Calculations on FeRu3 (Pmmn) with r²SCAN yield an elastic constant (C11) of 485 GPa, an elastic constant (C12) of 151 GPa, an elastic constant (C13) of 165 GPa, an elastic constant (C22) of 466 GPa, an elastic constant (C23) of 182 GPa and an elastic constant (C33) of 471 GPa.
With r²SCAN, we obtain for CaO3 (Aea2) an elastic constant (C11) of 97.3 GPa, an elastic constant (C12) of 81.8 GPa, an elastic constant (C13) of 54.6 GPa, an elastic constant (C22) of 128 GPa, an elastic constant (C23) of 67.2 GPa and an elastic constant (C33) of 114 GPa.
Calculations on NiZn2 (Cmcm) with r²SCAN yield an elastic constant (C44) of 64.9 GPa, an elastic constant (C55) of 105 GPa and an elastic constant (C66) of 97.5 GPa.
Calculations on YCoO3 (Pnma) with r²SCAN+U yield an elastic constant (C11) of 320 GPa, an elastic constant (C12) of 136 GPa, an elastic constant (C13) of 184 GPa, an elastic constant (C22) of 412 GPa, an elastic constant (C23) of 134 GPa and an elastic constant (C33) of 332 GPa.
With r²SCAN, we obtain for Ti4Nb4Mo3 (C2/m) an elastic constant (C44) of 66.4 GPa, an elastic constant (C55) of 38.8 GPa, an elastic constant (C66) of 35.9 GPa, an elastic constant (C15) of 5.7 GPa, an elastic constant (C25) of -10.4 GPa and an elastic constant (C35) of 8.0 GPa.
Calculations on V3O7 (C2/c) with r²SCAN+U yield an elastic constant (C46) of -8.5 GPa.
With r²SCAN+U, we obtain for MnTi(PO4)2 (P21/m) an elastic constant (C44) of 41.1 GPa, an elastic constant (C55) of 37.1 GPa, an elastic constant (C66) of 26.2 GPa, an elastic constant (C15) of -2.7 GPa, an elastic constant (C25) of 6.3 GPa and an elastic constant (C35) of -19.9 GPa.
Calculations on C7H8O9PbS (P-1) with r²SCAN+rVV10 yield an elastic constant (C45) of -6.2 GPa, an elastic constant (C46) of -1.5 GPa and an elastic constant (C56) of 2.1 GPa.
Calculations on C14H18N2O5Zn (C2/c) with r²SCAN+rVV10 yield an elastic constant (C44) of 10.3 GPa, an elastic constant (C55) of 15.4 GPa, an elastic constant (C66) of 14.3 GPa, an elastic constant (C15) of 9.1 GPa, an elastic constant (C25) of 0.7 GPa and an elastic constant (C35) of -7.8 GPa.
Calculations on Na3Sb3O6(AsO4)2 (P21/c) with r²SCAN yield an elastic constant (C44) of 74.0 GPa, an elastic constant (C55) of 51.6 GPa, an elastic constant (C66) of 37.5 GPa, an elastic constant (C15) of 6.1 GPa, an elastic constant (C25) of -15.8 GPa and an elastic constant (C35) of -28.5 GPa.
Calculations on NbIrGa (P-62m) with r²SCAN yield an elastic constant (C11) of 395 GPa, an elastic constant (C12) of 191 GPa, an elastic constant (C13) of 134 GPa, an elastic constant (C33) of 358 GPa and an elastic constant (C44) of 96.4 GPa.
With r²SCAN, we obtain for Ti2Ni3Pt4 (C2/m) an elastic constant (C44) of 133 GPa, an elastic constant (C55) of 86.1 GPa, an elastic constant (C66) of 122 GPa, an elastic constant (C15) of 24.6 GPa, an elastic constant (C25) of 3.9 GPa and an elastic constant (C35) of -38.2 GPa.